First-principles data

Compound, Symmetry, System, Functional, Remark, Result
Al-Sc compound Al₃Sc, "Pm3̄m, cubic", "randomly distributed substitutional W on Al sites, 8% of Al sites, equivalent to 5.8 per 100 total lattice sites", PBEsol, -, density of states at the Fermi level 0.39 states/(eV atom)
surface-bound atomic hydrogen on rhodium (100), -, "hydrogen overlayer of 10.4 atoms/nm² (6 per cell), most loosely bound atom at its most stable binding site, others left adsorbed", rev-vdW-DF2, -, height of H above the clean surface's top atoms 1.16 Å; distance from H to the nearest Rh 1.76 Å; distance from H to the nearest other H of the layer 2.98 Å; Bader charge of H -0.12 e
F-for-O substitution in amorphous Ga-Zn oxide with 1 Ga to every 2 Zn, -, at the oxygen site bound to gallium at 1.89 and 1.95 Å and to zinc at 2.09 and 2.15 Å prior to defect formation, HSE06 (relaxed in HSE06), a learned potential made the glass; not checked against measurements; one site in one model; may include the glass's own relaxation, transition level below conduction band (+1/-1) -0.13 eV
C, Fd-3m, "interstitial Cu, charge -2, 1 unpaired electron", r²SCAN + T-matrix, not checked against measurements; leaves out scattering by the defect's spin or reorientation, "lowest resonant phonon-scattering frequency (sharp or broad, from the scattering phase shifts) 3.7 THz"